DFT results

formula, space group, case, method, result
LaZn5Ga2 (010) surface, "Immm, orthorhombic", t_film = 14.1 Å, PBEsol, density of states N(E) averaged over approximately EF ± 0.2 eV 0.314 states/eV per atom
Y6FeSn2 (10-10) surface, "P-62m, hexagonal", t_film = 13.9 Å, r2SCAN, total magnetic moment per atom 0.11 Bohr magnetons per atom
TiTa2, I4/mmm, "(110) surface, 13.9 Å film", CHGNet 0.3.0 (machine-learned potential), surface energy σ 1.66 J/m2
Co4NiCu (11-20) surface, "P3m1, trigonal", t_film = 3.7 Å, PBEsol, total magnetic moment per atom 1.35 Bohr magnetons per atom